Simulation summary

According to r²SCAN, NaCa4(BO3)3 in Ama2 has a compression modulus of 91 GPa.